| compound | space group | system | method | remark | A(⁹¹Zr) principal value (smallest in magnitude) [MHz] | zirconium-91 principal hyperfine coupling (intermediate in magnitude) [MHz] | zirconium-91 principal hyperfine coupling (largest in magnitude) [MHz] |
|---|---|---|---|---|---|---|---|
| monoclinic ZrO2 | P21/c | Fe on Zr's site, charge -2, spin 2, about C1 symmetry, nucleus: Zr with 7 O at 1.96 to 2.34 Å, 3.87 Å from the atom with the most spin | HSE | hardly checked against measurements for such a metal; the isotropic part is numerically unsure by about 3 MHz; the isotropic part lacks core polarization | -1.35 | -1.55 | -2.11 |
| HfZrO4 | Pc | C on O's site next to W on Hf's site, polar orthorhombic phase, Hf and Zr in alternate (001) planes, charge -1, spin 1/2, on the O site with 1 Hf and 2 Zr at a mean 2.11 Å, about C1 symmetry, nucleus: Zr with 6 O at 2.10 to 2.28 Å and 1 C at 2.15 Å, 3.53 Å from the atom with the most spin | HSE | hardly checked against measurements for such a metal; the isotropic part is numerically unsure by about 3 MHz; the isotropic part lacks core polarization | 6.86 | 7.47 | 10.1 |